Formula & Symmetry & Case & Theory & Remark & Threshold defect concentration (lowering the lattice thermal conductivity at 300 K by 10%) [cm⁻³] & Threshold defect concentration (lowering the lattice thermal conductivity at 300 K by 50%) [cm⁻³] \\
\hline
3C-SiC & F-43m & I on C's site, charge +3, no free-carrier scattering & PBEsol (partly with r²SCAN force constants) + T-matrix and Boltzmann transport & the same calculation in r2SCAN missed its lab check on dopants that give free carriers; the defect's scattering is probably a little low; may not be converged in the phonon mesh; from a small supercell, whose images affect the defect strongly & 1.5e+18 & 3.5e+19 \\
As1 Ga1 & - & interstitial W (W$_\text{i}$), neutral charge state & PBEsol (partly with r²SCAN force constants) + T-matrix and Boltzmann transport & the same calculation in r2SCAN missed its lab check; from a small supercell, whose images affect the defect strongly; the force constants are rough & 3e+18 & 5.8e+19 \\